We ran PBE0-1/3 on β-cristobalite aluminium orthophosphate in No. 216 and found that its lowest optical phonon frequency at Γ (imaginary shown as negative) is -69.08 cm^-1.